Calculated properties

| compound | case | theory | remark | result |
|---|---|---|---|---|
| α-cristobalite SiO2(101) with 4.9 single silanols per nm² | gain peak (mostly the antisymmetric C-H stretch of CH3 bonded to N) in the infrared difference spectrum (after less before, reacting groups only, field normal to the surface, 20 cm-1 line width) of the step O-H* + SiMe2(NMe2)2 → O-SiMe2(NMe2)* + HNMe2, 1.6 nm² cell | r²SCAN+rVV10 | such values missed their lab check in r2SCAN+rVV10; the product may have lower forms | harmonic frequency 3042 cm⁻¹ |
| gas-phase reaction ZnCl(NHiPr) → ZnCl + NHiPr | - | PBE0-D3(BJ) | - | d_reactant(Zn-N), leaving ligand 1.800 Å; summed Wiberg-Mayer bond order to the departing ligand 0.58; relaxed force constant of the bond that breaks 299 N/m; QTAIM charge of the leaving ligand in the reactant -0.48 e; bond snapping energy (electronic, unrelaxed fragments) 317 kJ/mol |